Calculated properties

1. adsorbate-free Al (111) facet, W atom (in C5O5W; bonded to 5 C, and to 3 Al of the surface) of the adsorbed product of the step W(CO)6 → W(CO)5* + CO*, coverage 0.91 per nm²: RPBE ΔSCF on r²SCAN+rVV10 geometries (remark: its lab check passed, but had no case like this; its calibration, in a metal, may not carry over; the product may have lower forms; less sure for a transition metal in a compound) W 4f7/2 binding energy (referenced to the Fermi level, calibrated to one measured line) 31.70 eV
2. adsorbate-free W (110) facet, surface W atom (bonded to H and 10 W; level with the adsorbate-free surface's top heavy atom; one of 2 alike) beside the adsorbed product of the step OH* → O* + H* (earlier: OH is adsorbed alone), coverage 0.88 per nm²: r²SCAN ΔSCF on r²SCAN+rVV10 geometries (remark: its lab check passed, but had no case like this; the product may have lower forms) W 4f7/2 binding energy (referenced to the Fermi level, calibrated to one measured line) 31.15 eV, E_B(W 4f7/2) − E_B(substrate W 4f7/2) -0.25 eV, W 4f7/2 CLS in the initial-state approximation, relative to the substrate peak -0.05 eV, W 4f7/2 core-level shift from the substrate line (final-state part only) -0.20 eV
3. adsorbate-free Co (0001) facet, W atom (in F4W; bonded to 4 F, and to Co of the surface) of the adsorbed product of the step WF5* → WF4* + F* (earlier: WF6 dissociates at its bond to F), coverage 1.19 per nm²: RPBE ΔSCF on r²SCAN+rVV10 geometries (remark: its lab check passed, but had no case like this; its calibration, in a metal, may not carry over; the product may have lower forms; less sure for a transition metal in a compound) W 4f7/2 binding energy (referenced to the Fermi level, calibrated to one measured line) 33.53 eV
4. F-terminated amorphous HfO2 (6.7 F nm⁻²), W atom (bonded to 6 F, and to O of the surface) of intact adsorbed WF6, coverage 0.84 per nm²: HSE06 ΔSCF on r²SCAN+rVV10 geometries (remark: its lab check passed, but had no case like this; one small patch, and a learned potential made the glass; the surface is metastable, as it has a lower form; its calibration, in a metal, may not carry over; a bond of the surface opens; less sure, as electrons probably drifted into a level that the hole pulls down; functionals disagree widely; less sure for a transition metal in a compound) W 4f7/2 binding energy (referenced to the vacuum level of the adsorbate-free surface, calibrated to one measured line) 43.35 eV
5. orthorhombic Hf0.5Zr0.5O2 between W(001) electrodes with 6.0 more O per nm², W atom (bonded to 2 O at 2.05 to 2.07 Å and 6 W at 2.69 to 3.23 Å; bonded to the added O; in the electrode's outer plane that the polarization points towards) at interstitial O (1.9 Å into the orthorhombic Hf0.5Zr0.5O2 from the electrode's outer plane that the polarization points towards) in a stack: PBEsol ΔSCF on r²SCAN geometries (remark: atoms' shifts narrowly missed their lab check; one small model of the interface; the stack has a lower, rebuilt form; includes a wider rearrangement of the stack) W 4f7/2 BE (vs. E_F, calibrated to one measured line) 31.47 eV, W 4f XPS chemical shift from the mean line of the electrode interior in the defect-free stack 0.43 eV, tungsten 4f chemical shift excluding final-state screening, referred to the average photoemission line inside the electrode when the defect is not present 0.63 eV, final-state contribution to the W 4f core-level shift relative to the mean line inside the electrode without the defect -0.20 eV